Within SG4, SrMg5P4 in P-3m1 is found to have a static dielectric constant of 17.2. Within DFT-LDA, CaPtWO6 in P312 is found to have a static dielectric constant of 15.1. Within r2SCAN meta-GGA, PbRb2Cl6 in Fm-3m is found to have a static dielectric constant of 7.5. Within r²SCAN+D4, ThSrCl6 in R-3 (shear strain of +0.75% between the [11-20] and [0001] directions) is found to have a static dielectric constant of 7.3. BaZnOS in P63mc was studied in DFT (PBEsol), where its static dielectric constant equals 12.1. Within DFT (PBEsol), WSrO4 in I41/a (with the lattice vectors of BaWO4) is found to have a static dielectric constant of 14.5. Measurements on unstrained WSrO4 (scheelite, I41/a) find a static permittivity of 8.1 (ceramic, microwave frequency). Th2N2Se in P-3m1 (+2% [1-100] uniaxial strain) was studied in DFT (PBEsol), where its static dielectric constant equals 21.7. Rb2CaThSe4 in P2/m was studied in r2SCAN meta-GGA, where its static dielectric constant equals 10.2. Within r2SCAN meta-GGA, Ca8BaP6 in R-3 is found to have a static dielectric constant of 15.1. Within DFT (PBEsol), brownmillerite In2Sr2O5 in Ima2 (under biaxial strain of -2.4% in the (100) plane) (remark: doubtful) is found to have a static dielectric constant of 13.8. Na2HOCl in P21/m was studied in r²SCAN+D3(BJ), where its static dielectric constant equals 5.8. CaSO2 in Aea2 was studied in DFT (PBEsol), where its static dielectric constant equals 11.4. Na2PbI4 in Cmmm (+1.2% biaxial strain in the (001) plane) was studied in r2SCAN meta-GGA, where its static dielectric constant equals 10.3. Within DFT (PBEsol), HfPbSc2O6 in R3 (with the lattice vectors of Sc2PbTiO6) is found to have a static dielectric constant of 22.7. WInAlO6 in P312 was studied in DFT (PBEsol), where its static dielectric constant equals 28.2. K3HCl2 in P-3m1 (-0.75% uniaxial strain along [11-20]) was studied in DFT (PBEsol), where its static dielectric constant equals 6.2.